{"compound": "monoclinic HfO₂", "system": "Y atom occupying a Hf lattice site neighboring a Cu interstitial, charge -1, spin 1/2, about C1 symmetry, nucleus: O with 4 Hf at 2.10 to 2.32 Å and 1 Cu at 2.19 Å, 2.19 Å from the atom with the most spin", "method": "DD-PBE0 on HSE06 geometries", "remark": "this charge is never the stable one", "isotropic part of the ¹⁷O hyperfine tensor [MHz]": -52.5, "¹⁷O dipolar hyperfine coupling T (A∥ = a_iso + 2T) [MHz]": -10.6, "e²qQ/h for ¹⁷O [MHz]": 1.35, "net unpaired spin inside the atomic Voronoi polyhedron [electrons]": 0.075}
{"compound": "monoclinic O₂Zr", "system": "N atom occupying an O lattice site neighboring a N atom occupying an O lattice site, charge -1, spin 1/2, on the O site with 4 Zr at a mean 2.21 Å and the O site with 4 Zr at a mean 2.21 Å, about Ci symmetry, nucleus: O with 4 Zr at 2.15 to 2.30 Å, 2.79 Å from the atom with the most spin, mean of 2 alike", "method": "HSE06", "remark": "this charge is never the stable one", "isotropic part of the ¹⁷O hyperfine tensor [MHz]": -3.40, "¹⁷O dipolar hyperfine coupling T (A∥ = a_iso + 2T) [MHz]": -2.38, "net unpaired spin inside the atomic Voronoi polyhedron [electrons]": 0.014, "net p-electron spin within the atom's projector augmented-wave sphere [electrons]": 0.011}